{"compound": "methylated a-SiO2 representing SiOCH, with surface densities of 2.8 nm⁻² for Si-CH3 and 1.4 nm⁻² for OH", "system": "reaction O-H* + Ru(EtCp)2 → O-Ru(EtCp)* + EtCpH (Ru(EtCp)2 = bis(ethylcyclopentadienyl)ruthenium) at a full inhibitor layer of (dimethylamino)dimethyl(3,3,3-trifluoropropyl)silane (bound by SiMe2(C2H4CF3)(NMe2) + H* → SiC5H10F3* + C2H7N; 0.7 per nm²), 1.45 nm² of surface per supercell", "method": "r²SCAN+rVV10", "remark": "an unconfirmed saddle; includes a rearrangement of the surface; one patch of a glass that a learned potential made; the slab may have a lower form", "reacting H-C distance at the transition state [Å]": 1.38, "reacting Ru-O distance at the transition state [Å]": 2.14, "reacting O-H distance at the transition state [Å]": 1.23, "reacting Ru-C distance at the transition state (shortest of 5) [Å]": 2.17, "reacting Ru-C distance at the transition state (longest of 5) [Å]": 3.05}